Simulation summary

| crystal | system | method | remark | 298 K enthalpy referenced to the isolated reactants [kJ mol⁻¹] |
|---|---|---|---|---|
| product-side complex in the gas-phase protolytic ligand exchange Pt(CH$_2$CHCH$_2$)$_2$ + CH$_3$CH$_2$OH → Pt(CH$_2$CHCH$_2$)(CH$_3$CH$_2$O) + CH$_3$CHCH$_2$ | singlet | PW6B95-D3(BJ)//ωB97X-D3(BJ) | not checked against measurements | -7.3 |
| product complex of the gas-phase ligand exchange Cu(P(CH3)3)(acac) + Al(CH3)3 → Cu(P(CH3)3)(CH3) + Al(acac)(CH3)2 | singlet; acac: acetylacetonate | ωB97M-V//ωB97X-D3(BJ) | not checked against measurements | -148.6 |
| intermediate of the gas-phase reaction CoCp(CO)2 + Si(OH)(OSiH3)3 → Co(OH)(CO)2 + Si(OSiH3)3(cyclo[CHCHCHCHCH]) | singlet, with both the old and the new bonds, off the path; second reactant: a molecular model of a lone silanol; surface modeled: silica | r2SCAN-D4//ωB97X-D3(BJ) | not checked against measurements | 175.9 |
| reactant complex (RC) of the protolysis W(CH$_3$O)Br$_4$(g) + CH$_3$OH(g) → W(CH$_3$O)$_2$Br$_3$(g) + HBr(g) | doublet | PBE0-D3(BJ)//ωB97X-D3(BJ) | not checked against measurements; strong spin-orbit coupling is left out | -85.3 |
| product complex of the gas-phase protolysis Sc(acac)3 + HI → Sc(acac)2I + Hacac | singlet; Hacac: acetylacetone (enol), acac: acetylacetonate | PBE0-D3(BJ)//ωB97X-D3(BJ) | not checked against measurements | -43.1 |
| reactant complex of the gas-phase abstraction Rh(Me-amd)(CO)2 + Br → Rh(CH3NC(CH2)NCH3)(CO)2 + HBr | doublet; Me-amd: N,N'-dimethylacetamidinate | PBE0-D3(BJ)//ωB97X-D3(BJ) | not checked against measurements | -143.3 |
| product complex of the gas-phase protolysis RuOF4 + HN(CH3)2 → RuO(N(CH3)2)F3 + HF | singlet | PW6B95-D3(BJ)//ωB97X-D3(BJ) | not checked against measurements | -141.7 |
| the product complex of the gas-phase ligand exchange VCl4 + BH3 → VHCl3 + BH2Cl | doublet | PW6B95-D3(BJ)//ωB97X-D3(BJ) | not checked against measurements | -73.4 |
| product complex of the gas-phase ligand exchange SiH(CH3)2(N(CH3)2) + Al(CH3)3 → Si(CH3)3(N(CH3)2) + AlH(CH3)2 | singlet | ωB97M-V//ωB97X-D3(BJ) | not checked against measurements | -115.0 |
| pre-reactive complex for gas-phase ligand exchange between InF3 and SiCl(CH3)3 to form InClF2 and SiF(CH3)3 | spin singlet | ωB97M-V//ωB97X-D3(BJ) | not checked against measurements | -82.9 |
| the product complex of the gas-phase ligand exchange Al(CH3CH(CH3)O)(CH3)2 + SiCl(CH3)3 → Al(CH3)2Cl + Si(CH3)3(OCH(CH3)2) | singlet | r2SCAN-D4//ωB97X-D3(BJ) | not checked against measurements | -112.2 |
| reactant complex of the gas-phase abstraction MoH2(EtCp)2 + OH → MoH(EtCp)2 + H2O | doublet | r2SCAN-D4//ωB97X-D3(BJ) | not checked against measurements | -156.8 |
| intermediate in the gas-phase protonolysis reaction Ta(OH)$_3$I$_2$ + H$_2$O → Ta(OH)$_4$I + HI | singlet, whose only reacting bonds are the old H-O and the new Ta-O | r2SCAN-D4//ωB97X-D3(BJ) | not checked against measurements | -31.4 |
| the product complex of the gas-phase oxygen transfer MoBr4 + N2O → MoOBr4 + N2 | triplet | r2SCAN-D4//ωB97X-D3(BJ) | not checked against measurements | -194.9 |
| the product complex of the gas-phase abstraction Ru(EtCp)(dmpd) + F → Ru(cyclo[C(CHCH3)CHCHCHCH])(dmpd) + HF | doublet; dmpd: 2,4-dimethylpentadienyl | PW6B95-D3(BJ)//ωB97X-D3(BJ) | not checked against measurements | -228.7 |
| product-side complex in the gas-phase protolytic ligand exchange Ir(CH$_3$O)F$_5$ + CH$_3$OH → Ir(CH$_3$O)$_2$F$_4$ + HF | quartet | PW6B95-D3(BJ)//ωB97X-D3(BJ) | not checked against measurements; strong spin-orbit coupling is left out | -82.0 |